system of one Br atom and an unsupported 1H-MoS2 monolayer with one vacant S site in its upper face, from-below landing configuration; r2SCAN+rVV10; height above the sheet's mid-plane -4.14 Å; Bader charge of Br -0.28 e; magnetic moment in the PAW sphere of Br 0.38 μB; shortest distance from the guest Br to the sheet's S 2.62 Å; largest displacement of an atom of the sheet 0.09 Å; net spin moment 1 μB
single Cs atom on freestanding 1H-WSe2 monolayer with two adjacent Se vacancies in the top Se layer, landing site when arriving from above; r2SCAN+rVV10 (remark: this method missed its lab check); height above the sheet's mid-plane 3.83 Å
one Ti atom on free-standing monolayer 1H-MoS2 with one S vacancy in the upper face, at 4% biaxial tension, where it lands from below; r2SCAN+rVV10 (remark: this method missed its lab check); height above the sheet's mid-plane -2.50 Å
one Cd atom on a substrate-free 1T-ZrS2 single layer with an isolated S vacancy in the upper atomic plane of S, activated state for permeation through the membrane; r2SCAN+rVV10; height above the sheet's mid-plane -0.35 Å; Bader charge of Cd 0.06 e; shortest Cd-S distance 2.54 Å; shortest Cd-Zr distance 2.69 Å; deformation energy of the sheet 2.30 eV
lone rhenium atom on a free-standing one-layer 1H-WSe2 membrane with one missing Se atom in the top face, activated state for permeation through the membrane; r2SCAN+rVV10; height above the sheet's mid-plane -0.33 Å; Bader charge of Re 0.33 e; Hirshfeld moment of Re 0.01 μB; net spin moment 1 μB; shortest Re-W distance 2.38 Å; shortest Re-Se distance 2.47 Å
one Nb adatom on defective free-standing monolayer 1T-PtSe2 (one Pt vacancy), landing site when arriving from above; r2SCAN+rVV10 (remark: this method missed its lab check); height above the sheet's mid-plane 2.41 Å
one S atom on free-standing monolayer 1H-WS2 with one S vacancy in the upper face, at the maximum of the minimum-energy path through the sheet; r2SCAN+rVV10 (remark: bonds of the sheet break open; the guest pulls one of the sheet's atoms from its place; changing places with one of the sheet's atoms may be far easier); height above the sheet's mid-plane -0.07 Å; Bader charge of S -0.81 e; magnetic moment in the PAW sphere of S 0.00 μB; shortest distance from the guest S to the sheet's W 2.20 Å; largest displacement of an atom of the sheet 1.20 Å; deformation energy of the sheet 7.45 eV
one S atom on free-standing monolayer 1H-MoS2 with O in place of one S of the upper face, where it lands from above; r2SCAN+rVV10; height above the sheet's mid-plane 3.42 Å; Bader charge of S -0.11 e; magnetic moment in the PAW sphere of S 0.00 μB; shortest distance from the guest S to the sheet's S 1.92 Å; largest displacement of an atom of the sheet 0.05 Å; net spin moment 0.00 μB